Calculated properties

Crystal	Case	Functional	Remark	Infrared intensity I⊥ (per cell, field perpendicular to the surface plane) [km/mol]
hydroxylated α-Al2O3(0001) with a bridging OH density of 15.3 nm⁻²	band of the symmetric Ru-C stretch of C bonded to O and Ru (mixed with the symmetric Ru-C stretch of C bonded to three C and Ru; skeletal bend at C bonded to three C and Ru; one mode per cell) at the reacting site after the step Ru(dmbd)(CO)3 → Ru(dmbd)(CO)2* + CO (dmbd = 2,3-dimethylbutadiene), 1.4 nm² supercell	GGA-PBEsol	not checked against measurements; the product may have lower forms	0.8
α-cristobalite SiO2(101) with 4.9 single silanols per nm²	band of the symmetric Si-C stretch of CH3 bonded to Si (mixed with the symmetric Si-O stretch of O bonded to two Si; one mode per cell) at the reacting site before the step O-SiMe3* + ZrCp(NMe2)3 → O-Zr(C5H5)(NMe2)2* + SiMe3(NMe2) (earlier: SiMe3(NMe2) binds at O-H and loses NMe2 as HNMe2), 1.6 nm² cell	r2SCAN+rVV10	not checked against measurements; less sure, as it couples to atoms that were held	6.4